First-principles data

## (100) monoclinic Ba2SbSnP surface in P21/m, d_slab = 22.1 Å
DFT-r2SCAN results
electron affinity: 2.6 eV

## orthorhombic Ca2PdCuAl4 in Amm2
SOGGA11 results
density of states within about 0.4 eV of the Fermi level: 0.392 states/eV per atom

## triclinic WSe6ICl6 in P-1, v_Se^0 (site 3 of 3), 28 atoms/cell
DFT-r2SCAN results
density of states within about 0.4 eV of the Fermi level: 0.576 states/eV per atom

## LaBi3 in I4/mmm, (100) surface, 9.4 Å film
r²SCAN+SOC results
density of states within about 0.2 eV of the Fermi level: 0.680 states/eV per atom

## Y4ScAg5 in P4/mmm, (110) surface, 9.9 Å film
DFT-PBEsol results
surface energy: 1.1 J/m2

## orthorhombic Sc4CSe2S in Cmmm
HISS results
transverse speed of sound in a polycrystal: 3.995 km/s
elastic Debye temperature: 504.4 K

## tetragonal La2Pd3Zn4Al in P-4m2, v_Pd^0 (5-fold site), 30 atoms/cell
DFT-r2SCAN results
mean outward shift of the defect site's first shell of neighbours: -0.078 Å
largest shift of a host atom: 0.378 Å

## (001) monoclinic Mg5In2Sn2 surface in C2/m, d_slab = 12.4 Å
DFT-r2SCAN results
work function: 3.7 eV

## monoclinic CdHg4Te5 in Cm, In_Hg (site 2 of 2), 1 out of 12
DFT-HSE06 results
computed gap between filled and empty levels: 0.000 eV

## tetragonal Ti4Mn3Fe in P4/mmm, Zr_Ti (next to 8 Mn), 1 out of 16
DFT-r2SCAN results
remark: doubtful
density of states within about 0.4 eV of the Fermi level: 0.905 states/eV per atom
spin polarisation near the Fermi level: -54.14 %
net spin moment of the cell: 12.83 μB
largest spin moment on one atom: 2.464 μB

## (11-20) rhombohedral NiAgCu2 surface in R-3m, d_slab = 5.2 Å
DFT-HSE06 results
magnetic moment: 0.2 μB/atom

## trigonal Cs2Sb2Al2O7 in P-3m1, Ba_Cs, 1 out of 6
DFT-PBEsol results
remark: doubtful: the moment doesn't fit the electron count, so bands are partly filled on this k-mesh
net spin moment of the cell: 0.554 μB
largest spin moment on one atom: 0.009 μB

## HfTa2Si2 in P4/mbm
DFT-PBEsol results
bulk modulus: 200 GPa

## Rh7Pt in Fm-3m
DFT-HSE06 results
density of states within about 0.4 eV of the Fermi level: 0.927 states/eV per atom

## trigonal In5AlN4P2 in P3m1
PET-OMAD-S (machine-learned potential) results
elastic constant C44: 29.47 GPa
Poisson's ratio (Hill average): 0.354
Vickers hardness (empirical estimate): 4.982 GPa

## A15 Cr3Rh in Pm-3n
PBEsol+DMFT results
largest lasting moment of a d shell in the paramagnet: 0.557 μB
largest instantaneous moment of a d shell: 2.114 μB

## orthorhombic RhPd6Pt2 in Immm
PET-OMat-S (machine-learned potential) results
transverse speed of sound in a polycrystal: 1.962 km/s
elastic Debye temperature: 265.7 K

## Co2Pt4AuCu in P4mm
DFT (LDA) results
density of states within about 0.4 eV of the Fermi level: 1.050 states/eV per atom
spin polarisation near the Fermi level: -32.86 %
largest spin moment on one atom: 1.815 μB

## tetragonal RuIr3 in P4/mmm, Pd_Ir (next to 8 Ir and 4 Ru), 1 out of 24
DFT-HSE06 results
substitution energy: 0.7 eV

## monoclinic SnSi3 in Pm, v_Si^0 (site 2 of 9), 24 atoms/cell
GAM results
density of states within about 0.4 eV of the Fermi level: 0.188 states/eV per atom

## Sc3Ir2Zn in P4/mmm, (110) surface, 4.5 Å film
r²SCAN+SOC results
work function: 3.6 eV

## hexagonal HfMn2O3 in P-62c
DFT-r2SCAN results
volume: 12 Å³/atom

## monoclinic InGa5N4As2 in Cm, v_N^0 (site 2 of 4), 36 atoms/cell
DFT-PBEsol results
density of states within about 0.4 eV of the Fermi level: 0.143 states/eV per atom

## cubic ScTaFe4 in F-43m, C_i^0, 24-atom supercell, referenced to the pure elements
DFT-r2SCAN results
formation energy: 1.0 eV